First-principles data

AM05 predicts that Al4N3P (space group Cm) (+0.75% shear strain between [010] and [100]) has a calculated band gap of 0.3 eV. PBEsol predicts that I1 O2 Pb1 Sb1 (space group Cmcm, no. 63) has a mean electronic relative permittivity of 7.267 and a long-wavelength refractive index (mean over directions) of 2.696. HSE12s gives Ge1 Lu1 Ni4 (space group F-43m, no. 216) (remark: without LO-TO splitting) a highest zone-center phonon of 349 cm⁻¹. HSE06 predicts that B6 Lu1 (space group Pm-3m, no. 221) has a lowest optical phonon at the zone centre (negative if imaginary) of 71.37 cm⁻¹. PET-OMat-S (machine-learned potential) predicts that Au1 Cu1 Ge2 Sr1 (space group I-4m2, no. 119) has a shear modulus (Hill average) of 23.73 GPa, a Young's modulus (Hill average) of 63.50 GPa, an elastic constant C11 of 114.9 GPa, an elastic constant C12 of 18.41 GPa, an elastic constant C13 of 54.46 GPa and an elastic constant C33 of 109.8 GPa. HSE06 predicts that S4 Si1 Sr2 (space group Ama2, no. 40) has a formation energy of -1.7 eV per atom. r2SCAN predicts that Ba2 H1 N2 (space group C2/c, no. 15) has a density of states within about 0.2 eV of the Fermi level of 0.393 states/eV per atom. r2SCAN+D3(BJ) predicts that Ag1 Bi1 F2 S1 (space group Cmcm, no. 63) has a calculated band gap of 2.5 eV. PET-OMat-S (machine-learned potential) gives Al1 N2 Sc1 (space group P4mm, no. 99) a formation energy of -1.5 eV per atom. PBEsol gives La1 N2 Ni2 Sr1 (space group P-4m2, no. 115) a formation energy of -0.8 eV per atom. r2SCAN gives MgNi2In (space group P4/mmm) a density of states within about 0.2 eV of the Fermi level of 0.591 states/eV per atom, a mean Fermi velocity of 4.933 10⁵ m/s, a Drude plasma energy (mean over directions) of 6.098 eV, a Drude plasma energy (in the basal plane) of 5.875 eV, a Drude plasma energy (along c) of 6.522 eV and a resistivity times mean free path, ρλ (mean over directions) of 8.160 10⁻¹⁶ Ω m². r2SCAN50 gives Al1 Lu1 Mg1 O4 (space group Imma, no. 74) a calculated band gap of 8.4 eV.